Simulation summary

Calculations on TiMo₆Cr (Cmmm, orthorhombic) with SevenNet-0 (machine-learned potential) yield a volume of 15.5 Å³/atom.

Calculations on Zr₂B₃ (Cmcm, orthorhombic) (uniaxial [001] strain of +2%) with HISS yield a volume of 11.6 Å³/atom.